crystal & space group & system & functional & remark & result \\
\hline
ZrO2 & P4_2/nmc & tetragonal cell, [100] tension, otherwise stress-free & r²SCAN & past the first instability in r2SCAN & strain perpendicular to both the pulling direction and [010] at 32.5% axial extension 8.4 %; strain perpendicular to both the pulling direction and [010] at 35% axial extension 8.5 %; strain perpendicular to both the pulling direction and [010] at 37.5% axial extension 8.7 %; strain perpendicular to both the pulling direction and [010] at 40% axial extension 8.7 % \\
AlSb & F-43m & in tension along [111], other stresses relaxed & r²SCAN & - & [1-10] lateral strain at a longitudinal tensile strain of 15% -1.8 %; [1-10] lateral strain at a longitudinal tensile strain of 17.5% -1.8 %; [1-10] lateral strain at a longitudinal tensile strain of 20% -1.8 % \\
Ru & P6_3/mmc & ordered Mo-for-Ru substitution (1 per 16 Ru sites), P-6m2 Ru15Mo cell, zero net charge, [0001] tensile loading, transverse and shear stresses relaxed & r²SCAN & - & [2-1-10] lateral strain at a longitudinal tensile strain of 1% -0.2 %; [2-1-10] lateral strain at a longitudinal tensile strain of 2.5% -0.5 %; [2-1-10] lateral strain at a longitudinal tensile strain of 5% -1.0 %; [2-1-10] lateral strain at a longitudinal tensile strain of 7.5% -1.4 %; [2-1-10] lateral strain at a longitudinal tensile strain of 8.8% -1.5 %; [2-1-10] lateral strain at a longitudinal tensile strain of 10% -1.7 % \\
Al3Sc & Pm-3m & L12 phase, under P = −2 GPa, tensile loading along [100], remaining stress components relaxed, stress and strain referred to the hydrostatic state & r²SCAN & - & strain perpendicular to both the pulling direction and [010] at 1% axial extension -0.1 %; strain perpendicular to both the pulling direction and [010] at 2.5% axial extension -0.3 %; strain perpendicular to both the pulling direction and [010] at 5% axial extension -0.6 %; strain perpendicular to both the pulling direction and [010] at 7.5% axial extension -0.9 %; strain perpendicular to both the pulling direction and [010] at 10% axial extension -1.2 % \\
Mo & Im-3m & ordered Bi-for-Mo substitution (1 per 16 Mo sites), Mo15Bi (Pm-3m), neutral cell, [100] uniaxial tension with lateral and shear stresses relaxed & r²SCAN & - & [010] lateral strain at a longitudinal tensile strain of 1% -0.3 %; [010] lateral strain at a longitudinal tensile strain of 2.5% -0.7 %; [010] lateral strain at a longitudinal tensile strain of 5% -1.4 %; [010] lateral strain at a longitudinal tensile strain of 7.5% -2.2 %; [010] lateral strain at a longitudinal tensile strain of 10% -2.9 %; [010] lateral strain at a longitudinal tensile strain of 12.5% -3.8 % \\
PtSi & Pnma & MnP-type structure, axes b < a < c, in tension along [001], other stresses relaxed & r²SCAN & in r2SCAN the structure is unstable, or nearly so, even before it's strained & strain perpendicular to both the pulling direction and [100] at 12.5% axial extension -4.4 %; strain perpendicular to both the pulling direction and [100] at 13.1% axial extension -4.5 % \\
Si3N4 & P31c & α-Si3N4-type structure, pulled along [0001], all other stress components zero & r²SCAN & - & strain perpendicular to both the pulling direction and [1-100] at 1% axial extension -0.2 %; strain perpendicular to both the pulling direction and [1-100] at 2.5% axial extension -0.5 %; strain perpendicular to both the pulling direction and [1-100] at 5% axial extension -1.1 %; strain perpendicular to both the pulling direction and [1-100] at 7.5% axial extension -1.6 %; strain perpendicular to both the pulling direction and [1-100] at 10% axial extension -2.2 %; strain perpendicular to both the pulling direction and [1-100] at 12.5% axial extension -2.7 % \\
Ge & Fd-3m & ordered alloy with P on 1 of 16 Ge sites, neutral Ge15P cell of symmetry R3m, in tension along [111], other stresses relaxed & r²SCAN & - & [1-10] lateral strain at a longitudinal tensile strain of 1% -0.3 %; [1-10] lateral strain at a longitudinal tensile strain of 2.5% -0.6 %; [1-10] lateral strain at a longitudinal tensile strain of 5% -1.0 %; [1-10] lateral strain at a longitudinal tensile strain of 7.5% -1.3 %; [1-10] lateral strain at a longitudinal tensile strain of 10% -1.6 %; [1-10] lateral strain at a longitudinal tensile strain of 12.5% -1.8 % \\
TiN & Fm-3m & ordered O-for-N substitution (1 per 8 N sites), neutral Ti8N7O cell of symmetry Fm-3m, in tension along [100], other stresses relaxed & r²SCAN & - & strain perpendicular to both the pulling direction and [010] at 12.5% axial extension -2.0 %; strain perpendicular to both the pulling direction and [010] at 15% axial extension -2.4 %; strain perpendicular to both the pulling direction and [010] at 17.5% axial extension -2.8 % \\
NbN & Fm-3m & pulled along [100] under a steady isostatic pressure of 8 GPa, otherwise free to deform, stress and strain zeroed after pressurization & r²SCAN & in r2SCAN the structure is unstable, or nearly so, even before it's strained & strain perpendicular to both the pulling direction and [010] at 1% axial extension -0.2 %; strain perpendicular to both the pulling direction and [010] at 2.5% axial extension -0.4 %; strain perpendicular to both the pulling direction and [010] at 5% axial extension -0.8 %; strain perpendicular to both the pulling direction and [010] at 7.5% axial extension -1.3 %; strain perpendicular to both the pulling direction and [010] at 10% axial extension -1.7 %; strain perpendicular to both the pulling direction and [010] at 12.5% axial extension -2.0 % \\
Rh2Si & Pnma & Co2Si structure with b < a < c, under uniaxial tensile stress in the [001] direction & r²SCAN & - & [100] lateral strain at a longitudinal tensile strain of 15% -5.0 %; [100] lateral strain at a longitudinal tensile strain of 17.5% -5.3 %; [100] lateral strain at a longitudinal tensile strain of 20% -5.7 %; [100] lateral strain at a longitudinal tensile strain of 22.5% -6.0 % \\
IrSi & Pnma & MnP structure with b < a < c, under uniaxial tensile stress in the [100] direction & r²SCAN & - & strain perpendicular to both the pulling direction and [010] at 6.2% axial extension -0.2 %; strain perpendicular to both the pulling direction and [010] at 7.5% axial extension 0.4 % \\
W & Im-3m & ordered Sb-for-W substitution (1 per 16 W sites), W15Sb (Pm-3m), neutral cell, [100] uniaxial tension with lateral and shear stresses relaxed & r²SCAN & - & strain perpendicular to both the pulling direction and [010] at 1% axial extension -0.3 %; strain perpendicular to both the pulling direction and [010] at 2.5% axial extension -0.8 %; strain perpendicular to both the pulling direction and [010] at 5% axial extension -1.5 %; strain perpendicular to both the pulling direction and [010] at 7.5% axial extension -2.3 %; strain perpendicular to both the pulling direction and [010] at 10% axial extension -3.1 %; strain perpendicular to both the pulling direction and [010] at 12.5% axial extension -3.9 % \\
BeSe & F-43m & under uniaxial tension along [110], all other stress components relaxed & r²SCAN & - & [001] lateral strain at a longitudinal tensile strain of 30% -12.5 % \\
ZnO & P6_3mc & hexagonal wurtzite, uniaxial [0001] tension superimposed on a constant hydrostatic tensile preload of 2 GPa, other stresses relaxed, stress and strain zeroed after preloading & r²SCAN & - & strain perpendicular to both the pulling direction and [2-1-10] at 15% axial extension -3.2 %; strain perpendicular to both the pulling direction and [2-1-10] at 15.6% axial extension -3.1 %; strain perpendicular to both the pulling direction and [2-1-10] at 16.2% axial extension -3.0 %; strain perpendicular to both the pulling direction and [2-1-10] at 17.5% axial extension -0.6 % \\
Ni3Al & Pm-3m & L12, pulled along [111], free to relax laterally and in shear & GGA-PBEsol & - & strain perpendicular to both the pulling direction and [1-10] at 1% axial extension -0.2 %; strain perpendicular to both the pulling direction and [1-10] at 2.5% axial extension -0.5 %; strain perpendicular to both the pulling direction and [1-10] at 5% axial extension -0.9 %; strain perpendicular to both the pulling direction and [1-10] at 7.5% axial extension -1.2 %; strain perpendicular to both the pulling direction and [1-10] at 10% axial extension -1.6 % \\